Calculated properties

At the r2SCAN meta-GGA level, IrGe (space group P6₃/mmc, No. 194) shows a computed bandgap of 0.00 eV. Experimentally, IrGe (phase not stated) has a band gap of 0 eV (a metal, no gap). According to r²SCAN+U, CuFeF₆ (space group R32, No. 155) has a computed bandgap of 1.91 eV. At the r²SCAN+U level, LiCaCu₃Os₃O₁₂ (space group R-3, No. 148) shows a computed bandgap of 0.00 eV. At the r2SCAN meta-GGA level, Sc₂Ti₂O₇ (space group C2/m, No. 12) shows a computed bandgap of 2.81 eV. At the r2SCAN meta-GGA level, Sc4Si3 (space group I-43d) shows a computed bandgap of 0.00 eV. At the r2SCAN meta-GGA level, Tb₂Mo₃Si₄ (space group P2₁/c, No. 14) (remark: 4f levels left out) shows a computed bandgap of 0.00 eV. In experiments on it, the band gap is 0 eV (a metal, no gap). At the HSE06 hybrid DFT level, VCr3B8 (space group R-3m) shows a computed bandgap of 0.00 eV. At the r2SCAN meta-GGA level, SrMo₂O₇ (space group P-1, No. 2) shows a computed bandgap of 3.19 eV.